We ran PBE on intermetallic Fe3CoNi2 (#12) (+2% uniaxial strain along [001], other dimensions held) and found that its net magnetization is 1.77 μB per atom.

When Sn5Si3 (Cm) is calculated with PET-MAD-S 1.6 (machine-learned potential), the E_f is 0.17 eV atom⁻¹.

When SnSiO4 (#20) (+1% biaxial strain in the (001) plane) is calculated with PBEsol, the volume per atom is 16.4 Å^3/atom.

When Th5Sb3 (P63/mcm) is calculated with WC, the electronic density of states near the Fermi level (within about 0.4 eV) is 1.141 states/eV per atom.

We ran rSCAN on BaSr2Ti2SnO9 (#156) (+3% biaxial strain in the (11-20) plane) and found that its electron band mass is 1.51 m0.

When a sheet of SnZrTe4 (+2% biaxial strain in its plane) is calculated with PBE+rVV10L, the electronic density of states near the Fermi level (within about 0.2 eV) is 0.377 states/eV per atom.

When YAlO3 (R-3c) (+1.5% biaxial strain in the (0001) plane, other dimensions held) is calculated with PET-MAD-S 1.6 (machine-learned potential), the elastic strain energy is 7.635 meV per atom and the mean in-plane stress σ_∥ (positive = tensile) is 7.756 GPa.

When Sr2RuO2S2 (Imm2) (+1% biaxial strain in the (001) plane) is calculated with r2SCAN (remark: doubtful: the average over energy may be far from the value at the Fermi level itself, and can even change the other way), the electronic density of states near the Fermi level (within about 0.2 eV) is 0.470 states/eV per atom.

When Ge2Bi2Te5 (#8) (-2% biaxial strain in the (100) plane) is calculated with PBEsol, the volume per atom is 31.5 Å^3/atom.

When LaZnPO (#129) (+1% biaxial strain in the (100) plane) is calculated with LDA, the harmonic mean of the directional hole effective masses is 0.397 m0.

We ran PBE on the copper zinc titanium sulfide Cu2ZnTiS4 (#121) and found that its computed E_g is 0.63 eV.

When the hafnium chloride HfCl4 (#13) is calculated with PBE0@PBE, the computed E_g (direct) is 6.247 eV.